HgGeS3 (P-1)
functional: r2SCAN+rVV10 shifted to the HSE06 gap
refractive index for 589 nm light polarised at an angle of 32° to the b-axis: 2.45
refractive index at 39° from [001] at a wavelength of 589 nm: 2.59
real part of the refractive index at 589 nm with the electric field 26° off the a axis: 2.80

La6CuAu (I4/mmm)
functional: DFT (r2SCAN)
first-neighbor distance r(La–Au): 3.22 angstrom
first-neighbor distance r(La–Cu): 3.22 angstrom
nearest-neighbour La–La distance: 3.55 angstrom